Computed values

Co(CH2CHCH2)(CO)3* ⟶ Co(CO)3* + CH2CHCH2* on Co/Si-terminated CoSi(100) with an Cl areal density of 6.4 atoms per nm² (simulation cell of 1.56 nm² in the surface plane) was studied in r2SCAN+rVV10//rev-vdW-DF2 (remark: the same calculation in rev-vdW-DF2 missed its lab check on clean surfaces' barriers; the surface itself rearranges; the energy of spin polarization is rev-vdW-DF2's; the layer rearranges into a higher form than its reference, and a lower one may exist; only an estimate, as no saddle converged; the slab's lower magnetic state isn't used), where its energy barrier for the surface reaction from the adsorbed initial state equals 1.89 eV, its transition-state energy relative to the gas-phase reactant equals 1.01 eV and its ΔE_a,app (covered − clean), with gas-phase reference states equals 2.01 eV.
Within PBEsol, HfO2 in the orthorhombic Pbcn structure with 12.5% Ti substitution on the cation sublattice (in-plane lattice fixed to the polar phase's (001) plane at 0% biaxial strain, most stable orientation of this phase, one Hf28Ti4O64 special quasirandom structure) (remark: not checked against measurements) is found to have a pseudocubic lattice parameter, shortest axis of 4.977 Å, an intermediate edge length of the pseudocubic cell of 5.208 Å and a longest pseudocubic axis of 5.578 Å.
CH3OH* → CH3* + OH* on the Mo(321) surface with 1.2 PhEt nm⁻² preadsorbed (1.67 nm² cell, PhEt: ethylbenzene) was studied in harmonic transition-state theory on optB88-vdW//rev-vdW-DF2 (remark: the same calculation in rev-vdW-DF2 missed its lab check on clean surfaces' barriers; any barrier to entering the layer is left out), where its base-10 logarithm of the reaction probability per incident gas molecule at 300 °C, if not blocked by the layer equals -1.4.
Within HSE06 on r2SCAN geometries, a Zn atom (bonded to 4 O; 2.83 Å from the defect) at interstitial H (charge -1; as a hydroxyl; nearest metals Zn at 2.5 Å, Ga at 2.5 Å, Zn at 2.6 Å, Ga at 2.7 Å and Zn at 2.8 Å) in amorphous gallium-zinc oxide (1:2 Ga:Zn) (remark: such values missed their lab check; a learned potential made the glass; it may ionize in a larger cell; metals trap two of the electrons, and in HSE06 such forms are almost never as stable as charge +1) is found to have a ⁶⁷Zn NQCC (C_Q) of 21.5 MHz.
A Ti atom (in Cl3Ti; bonded to 3 Cl, and to O of the surface) of the adsorbed product of the step O-H* + TiCl4 → O-TiCl3* + HCl on Si0.5Ge0.5(100) with all dimers as OH–Si–Ge–H, alternating in orientation along the row (areal coverage of 0.82 per square nanometer) was studied in HSE06 ΔSCF on r2SCAN+rVV10 geometries (remark: its lab check passed, but had no case like this; one random arrangement of the alloy; its calibration, in a metal, may not carry over; the product may have lower forms; less sure, as electrons probably drifted into a level that the hole pulls down; less sure for a transition metal in a compound), where its Ti 2p3/2 binding energy (referenced to the vacuum level of the adsorbate-free surface, calibrated to one measured line) equals 461.45 eV.
Within rev-vdW-DF2, O adsorbed as a single atom on Ir(211) carrying 1.6 C5H4CH3 fragments/nm² (simulation cell of 1.82 nm² in the surface plane) is found to have a Bader net charge Q_ads of -0.77 e, an adsorption-induced work function change of 0.07 eV and a highest harmonic vibrational frequency of the adsorbate of 559 cm⁻¹.
Ga_Al-Sc_Al in AlN (aluminium nitride) (charge 0, atom: N with 2 Al at 1.87 Å, 1 Ga at 1.93 Å and 1 Sc at 2.07 Å, 1.9 Å from the defect) was studied in HSE06 ΔSCF on r2SCAN geometries (remark: such values missed their lab check), where its N 1s core-level shift relative to the perfect crystal equals -0.20 eV.
niobium-doped GeO2 in the rutile (P42/mnm) structure (Nb on 6.25% of Ge sites, 2.2×10²¹ Nb atoms per cm³) (periodically repeated neutral dopants, lattice constants fixed at the undoped r2SCAN values, no SOC) was studied in TASK on r2SCAN geometries (remark: not checked against measurements), where its calculated mean energy of the majority-spin Nb d level in the gap relative to the VBM equals 2.81 eV, its calculated majority-spin in-gap Nb d level, bottom relative to E_VBM equals 2.72 eV, its calculated majority-spin Nb d gap-level top, E − E_VBM equals 2.88 eV, its filling fraction of the majority-spin Nb d state in the bandgap equals 100 % and its Nb site-projected fraction of the majority-channel Nb d-like gap level equals 80 %.
Within r2SCAN+rVV10, the reaction N-H* + AlMe2Cl → N-AlMe2* + HCl (first ligand exchange) on β-Si3N4(0001) functionalized with 6.0 NH2 and 6.0 NH per square nanometer (periodic cell with a 1.50 nm² cross section) is found to have a d_Al–N (newly formed bond, final state) of 1.88 Å.
Within HSE06 ΔSCF on r2SCAN geometries, an O atom (neighbours Zn at 1.98 Å (which has 3 O), Zn at 1.99 Å (4 O), Zn at 2.02 Å (4 O), In at 2.30 Å (6 O); 2.33 Å from the defect) at an O vacancy holding one H (charge +1; as H on metal; the missing O was bonded to 4 Zn; nearest metals Zn at 1.9 Å, Zn at 1.9 Å, Zn at 1.9 Å, Zn at 2.2 Å and Ga at 3.4 Å) in amorphous mixed oxide of indium, gallium and zinc in the atomic proportions 5:1:6 (remark: not checked against measurements; a learned potential made the glass; without the cell's charged background, about 0.2 eV higher per unit of positive charge) is found to have an O 1s chemical shift in binding energy, referenced to the average of all O sites in the defect-free film of 0.42 eV.
Within r²SCAN, a near-interface interstitial H atom in the pseudomorphic In0.5Ga0.5P-on-GaAs(001) stack (5.3 Å into In0.5Ga0.5P from interface 1, bonded to 1 P in charge state +1 and to 1 Ga in charge state -1) (remark: one site in one model; its depth differs with its charge; the same calculation in HSE06 missed its lab check) is found to have an ε(+1/-1) − E_VBM, GaAs of 0.63 eV.
C_O-Ca_Zr in m-zirconium(IV) oxide (charge -1, spin 1/2, on the O site with 3 Zr at a mean 2.09 Å, about C1 symmetry, nucleus: O with 4 Zr at 2.12 to 2.27 Å, 2.7 Å from the atom with the most spin) was studied in HSE06, where its p-projected spin magnetization within the atom's PAW sphere equals 0.008 electrons.
Within PBEsol, the band of the Sn-Cl stretch of Cl bonded to Sn (one mode per cell) at the reacting site after the step MoO2Cl2 → MoO2Cl* + Cl* on bare rutile SnO2(110) (lateral cell size 1.3 nm²) (remark: not checked against measurements; the product may have lower forms; less sure, as it couples to atoms that were held) is found to have an infrared intensity per cell for polarization perpendicular to the surface of 14 km/mol.
Within RPBE on r2SCAN geometries, the Ga primary knock-on atom (PKA) in ordered In0.5Ga0.5As (CuAu-ordered zinc blende, PKA bonded to 4 As, 144-atom supercell, 0 K, recoil along [0.33 -1 -0.5], 25° from the nearest bond direction, impact parameter 1.0 Å to the As atom 2.3 Å ahead, single trajectory at E_PKA = 11.9 eV) (remark: not checked against measurements) is found to have a stored energy E_stored of the displacement damage after structural relaxation of 3.15 eV.
Within transition-state theory on HSE06-D3(BJ)//r2SCAN+rVV10 with a ωB97M-V cluster correction, the reaction Si-H* + Cu(acac)2 → Si-Cu(acac)* + Hacac (ligand exchange on a hydrogen-ended surface) on Si(100) (2×1) surface with two H per dimer, one on each dimer atom (1.18 nm² slab cell) (remark: not checked against measurements; crowded by its periodic images) is found to have a log10 k (s⁻¹) for barrier crossing from the adsorbed state, 100 °C of -8.0, a log10 k (s⁻¹) for barrier crossing from the adsorbed state, 200 °C of -3.6, a log10 k (s⁻¹) for barrier crossing from the adsorbed state, 300 °C of -0.7 and a log10 k (s⁻¹) for barrier crossing from the adsorbed state, 400 °C of 1.3.
the gas-phase protolysis Rh(EtCp)(cod) + N2H4 → Rh(NH2NH)(cod) + EtCpH (EtCpH: 1-ethylcyclopentadiene, cod: 1,5-cyclooctadiene) was studied in ωB97X-D3(BJ), where its Rh–C interatomic distance for the bond that reacts in the first reactant equals 2.21 Å, its Mayer bond order of the reacting Rh-C bond in the first reactant equals 1.80, its Hirshfeld charge of Rh in the first reactant equals 0.35 e, its reacting H-N bond distance in reactant 2 equals 1.02 Å and its Mayer bond order in reactant 2 of the H–N bond involved in the reaction equals 0.99.
Within LAK + defect scattering theory, N_i-V_Ni in Al3Ni [Pnma, #62] (remark: not checked against measurements) is found to have an orientationally averaged specific residual resistivity (dilute limit) of 44.7 μΩ cm per at.%.
N_O-N_O in argutite (germanium(IV) oxide) (charge -1, spin 1/2, about C1 symmetry, nucleus: O with 3 Ge at 1.85 to 1.91 Å, 2.71 Å from the atom with the most spin) was studied in HSE06, where its principal component of A(¹⁷O) with the smallest absolute value equals -0.60 MHz, its ¹⁷O principal hyperfine coupling constant (middle by magnitude) equals -0.89 MHz, its oxygen-17 hyperfine interaction tensor eigenvalue farthest from zero equals -8.35 MHz and its core spin-polarisation contribution to A_iso(¹⁷O) equals 1.67 MHz.
N on O's site next to S on O's site in beta-Ga2O3 [C2/m] (charge 0, spin 1/2, on the O site with 3 Ga at a mean 1.91 Å and the O site with 3 Ga at a mean 1.87 Å, about C1 symmetry, nucleus: Ga with 4 O at 1.83 to 1.86 Å, 3.29 Å from the atom with the most spin) was studied in HSE06 (remark: this charge is never the stable one; the sign means little, as η is near 1), where its ⁶⁹Ga quadrupole coupling constant equals -14.5 MHz and its asymmetry parameter η equals 0.96.
Within transition-state theory on rev-vdW-DF2 on r2SCAN+rVV10 geometries, one NO molecule in amorphous SiO2 with one OH group to six Si (modelled as Si36O75H6) (remark: not checked against measurements; the glass is a bond-switching model; the search can miss sites where the gas takes an electron or reacts; uncertain by an order of magnitude or more; a real film may be far more permeable; in some cells the top is approximate, as no saddle converged, or what the saddle joins is unconfirmed) is found to have a common logarithm of the infinite-dilution permeability in mol m⁻¹ s⁻¹ Pa⁻¹ at T = 25 °C (median of 5 supercells) of -24.9, a common logarithm of the infinite-dilution permeability in mol m⁻¹ s⁻¹ Pa⁻¹ at T = 200 °C (median of 5 supercells) of -21.3 and a common logarithm of the infinite-dilution permeability in mol m⁻¹ s⁻¹ Pa⁻¹ at T = 400 °C (median of 5 supercells) of -19.4.
N_S-Ta_Mo in 2H-moly disulfide (2H polytype, at the measured lattice, charge 0, atom: Ta with 1 N at 2.02 Å and 5 S at 2.45 to 2.49 Å, part of the defect) was studied in PBEsol ΔSCF on r2SCAN geometries (remark: such values missed their lab check, which had only other elements; the frozen core may make Ta's shifts 10 to 20% too large), where its Ta 4f core-level shift with respect to Ta_Mo in the -1 charge state equals 0.37 eV.
Within optB88-vdW//rev-vdW-DF2, the reaction Rh(CH2CHCH2)3* + O* → Rh(CH2CHCH2)2(CH2CHCH)* + OH* on Rh(211) precovered with 7.9 O per nm² (1.78 nm² cell) (remark: the same calculation in rev-vdW-DF2 missed its lab check on clean surfaces' barriers; the layer rearranges into a higher form than its reference, and a lower one may exist; the barrier may be far too high, as the path may not begin at the reactant's lowest pose) is found to have an activation energy relative to the separately adsorbed reactants of 1.54 eV.
t-Hf0.25Zr0.75O2:Ca (P42/nmc) with 6.25% Ca on the cation sublattice and 3.12% charge-compensating V_O on the O sublattice (stress-free, Zr23Hf7Ca2O62 SQS supercell, one configuration) was studied in LDA (remark: not checked against measurements; the tetragonal cell is distorted, and is tetragonal only on average), where its pseudocubic lattice parameter, shortest axis equals 5.058 Å, its intermediate edge length of the pseudocubic cell equals 5.062 Å and its longest pseudocubic axis equals 5.097 Å.
Within PBE0-D3(BJ)/SMD//B3LYP-D4, the H3PO4-assisted Si-N hydrolysis step in aqueous etching of SiCN (modeled by the Si(NH2)3-NHSi(CH3)3 cluster) (microsolvated by 3 extra waters, 1 mol/L etchant, associative route) (remark: this method missed its lab check; no saddle was found, so a constrained structure stands in for it) is found to have a ΔG(separated reactants → Si-N cleavage TS3) at 25 °C of -34.0 kJ mol⁻¹.
A surface In atom (bonded to 5 O, and to O of the adsorbate; 0.8 Å below the adsorbate-free surface's top heavy atom; one of 2 alike) beside intact adsorbed HCOOH on pristine bixbyite-type In2O3(111) (areal coverage of 0.56 per square nanometer) was studied in r2SCAN on r2SCAN+rVV10 geometries (remark: at best metastable, as a reacted form is lower; a bond of the surface opens), where its ground-state q_Bader(In) equals 1.95 e, its Bader charge on core-ionised In, counting the hole's positive charge equals 2.38 e and its difference between the highest and lowest initial-state In 3d5/2 shifts of like atoms equals 0.18 eV.
the protonolysis reaction GeH2I2(g) + HI(g) → GeHI3(g) + H2(g) was studied in ωB97X-D3(BJ), where its Ge–H interatomic distance for the bond that reacts in the first reactant equals 1.53 Å, its Mayer bond order of the reacting Ge-H bond in the first reactant equals 0.93, its Hirshfeld charge of Ge in the first reactant equals 0.26 e, its reacting H-I bond distance in reactant 2 equals 1.61 Å and its Mayer bond order in reactant 2 of the H–I bond involved in the reaction equals 0.99.
Within PBEsol on HSE06 geometries, Si_Al-Y_Al in alpha-aluminum(III) oxide [R-3c, #167] (charge 0, spin 1/2, about C3 symmetry, nucleus: Al with 6 O at 1.79 to 2.00 Å, 3.76 Å from the atom with the most spin, mean of 3 alike) (remark: this charge is never the stable one) is found to have a ²⁷Al quadrupolar coupling constant of -5.22 MHz and a spin density integrated over the atom's Voronoi cell of 0.004 electrons.
A Zn atom (bonded to 4 O and 1 H; to 4 O without the defect; 1.98 Å from the defect) at an O vacancy with one H 3.5 Å away (charge -1; as H on metal; the missing O was bonded to 2 Ga and 1 Zn; the metals nearest to the vacant site are Ga at 1.3 Å, Ga at 1.8 Å, Zn at 2.1 Å, Ga at 3.2 Å and Ga at 3.5 Å) in amorphous gallium-zinc oxide (2:1 Ga:Zn) was studied in r²SCAN (remark: such values missed their lab check; a learned potential made the glass; metals trap two of the electrons; the sign means little, as η is near 1), where its ⁶⁷Zn NQCC (C_Q) equals 16.5 MHz and its electric field gradient asymmetry parameter equals 0.96.
Within r²SCAN, a Ga atom (bonded to 4 O; 3.96 Å from the defect) at an O vacancy (charge +2; the missing O was bonded to 1 In and 2 Ga; nearest metals In at 2.4 Å, Ga at 2.5 Å, Ga at 2.6 Å, Ga at 2.8 Å and Ga at 3.2 Å) in amorphous indium-gallium oxide (1:2 In:Ga) (remark: not checked against measurements; a learned potential made the glass; includes a lasting rearrangement of the glass; without the cell's charged background, about 0.2 eV higher per unit of positive charge; with the core hole its sign may differ) is found to have a Ga 1s binding energy shift in the initial-state approximation, relative to the Ga mean in the pristine film of -0.17 eV and an initial-state chemical shift of the Ga 1s XPS binding energy from the same atom's defect-free value of -0.11 eV.
Within r2SCAN+rVV10 with HSE06 band edges, P_i in orthorhombic diantimony trisulfide (remark: a lower state may be missing; an unsure finite-size correction) is found to have a (3+/5+) charge transition level above the VBM of 0.61 eV and a (3+/5+) charge transition level below the CBM of 1.22 eV.
Co_i in LiNbO3-type lithium metatantalate was studied in HSE06 (remark: this charge state isn't settled), where its d_min(Co–O), q = +7 equals 1.85 Å.
Within PBEsol on HSE06 geometries, Mn on Ga's site next to a vacancy of N in wurtzite GaN [P63mc] (charge +3, spin 2, about Cs symmetry, nucleus: Ga with 4 N at 1.92 to 1.98 Å, 2.97 Å from the atom with the most spin, mean of 2 alike) is found to have a ⁶⁹Ga quadrupole coupling constant of 15.0 MHz and a spin density integrated over the atom's Voronoi cell of 0.014 electrons.